Calculated properties

Compound & Space group & Case & Functional & Remark & Result & lab value \\
\hline
rutile HfO2 & P42/mnm & +1.2% uniaxial strain along [100] & PBE & - & energy relative to the unstrained cell 0.725 meV/atom; uniaxial stress, positive in tension 1.572 GPa & - \\
TiMoN & No. 109 & - & r2SCAN & doubtful: it includes the strain energy of another functional's geometry & energy relative to the I-4m2 order -4.806 meV/atom & - \\
LuMn4Al8 & No. 139 & - & revPBE & - & formation energy -0.33 eV per atom & - \\
carbon (C) & - & nanosheet, -1.2% biaxial strain in its plane & PW91 & - & work function 4.20 eV & - \\
Ag3Cd & No. 194 & +2% uniaxial strain along [11-20], other dimensions held & PBE & - & density of states within about 0.2 eV of the Fermi level 0.226 states/eV per atom & - \\
GeSiO4 & No. 15 & - & PBE & - & computed band gap 4.18 eV & - \\
4H-SiC & P63mc & - & GFN1-xTB (tight binding) & - & electron effective mass 0.54 electron masses & electron mass = 0.4 m_e (4H, per valley with 3 valleys, used for Richardson constant on (0001)) \\
elemental antimony (Sb) & No. 123 & - & revPBE+D3(BJ) & - & computed band gap 0.00 eV & Sb (amorphous): band gap = 0.1 eV \\